Simulation summary

compound; system; method; remark; result
amorphous In-Ga-Zn oxide (In:Ga:Zn = 5:1:6); 90 O atoms, defect-free, quenched sample 7; r²SCAN with semicore states; "such values missed their lab check; a learned potential made the glass"; "mean absolute ¹⁷O NQCC (C_Q) over all O nuclei 3.04 MHz; average absolute nuclear quadrupole coupling constant (C_Q) of ¹⁷O for the 20 sites with 3-fold metal coordination 4.42 MHz; average absolute nuclear quadrupole coupling constant (C_Q) of ¹⁷O for the 69 sites with 4-fold metal coordination 2.65 MHz"
amorphous In-Ga mixed oxide with a molar In-to-Ga ratio of 1:5; 108 O atoms, defect-free, quenched sample 8; r²SCAN with semicore states; "such values missed their lab check; a learned potential made the glass"; "mean absolute ¹⁷O NQCC (C_Q) over all O nuclei 4.92 MHz; average absolute nuclear quadrupole coupling constant (C_Q) of ¹⁷O for the 94 sites with 3-fold metal coordination 5.22 MHz; average absolute nuclear quadrupole coupling constant (C_Q) of ¹⁷O for the 12 sites with 4-fold metal coordination 2.48 MHz"